Task: estimate the r2SCAN+rVV10 result for lone bismuth adatom on suspended monolayer graphene with a subnanometre one-ring pore (six C atoms removed) whose 6 edge atoms are each capped by one fluorine atom (where it lands).
Answer: Bader charge of Bi 0.03 e, Hirshfeld moment of Bi 2.91 μB, net spin moment 3 μB and shortest Bi-F distance 3.64 Å